formula, system, functional, Curie temperature from feram simulations [K], polarization from feram effective-Hamiltonian MD at 425 K [μC/cm2]
tetragonal perovskite KNbO3, kelvin: 425, dynamics in feram, 648, 49.2